Simulation summary

Crystal	Case	Theory	Remark	H binding energy, positive when bound, referenced to 2 separate H_i 4.7 Å into a-InGaZnO4, EF at the VBM of a-InGaZnO4 [eV]	Binding energy of 2 H atoms relative to separate interstitials 4.7 Å into amorphous InGaZnO4 (positive if bound), Fermi level in the middle of the amorphous InGaZnO4 band gap [eV]
an O vacancy with added 2 H near the interface of amorphous Al2O3 on amorphous InGaZnO4	2.5 Å into the amorphous InGaZnO4 from interface 2	hybrid DFT (HSE06)	one site in one model; a nearby site is lower; a lower state of another sort isn't counted; a lower structure may be missing; the passivant doesn't stay bonded at the defect; includes a wider rearrangement of the stack; an unsure charge correction; not checked against measurements	-0.91	-0.91